* L12 Pt3Fe (space group Pm-3m): PBEsol (remark: not the ground state) magnetic moment per atom 1.07 μB per atom; vs experiment: Pt3Fe (disordered, Fm-3m): saturation moment per atom = 1 μB (disordered by plastic deformation, 24.9 at.% Fe)
* MnFe2CoGe2 (space group P3m1): LDA magnetic moment per atom 0.67 μB per atom
* Cr3Ni3B2 (space group P21): PBE magnetic moment per atom 0.27 μB per atom
* Ba2LaRuO6 (space group R-3): PBE0 magnetic moment per atom 0.30 μB per atom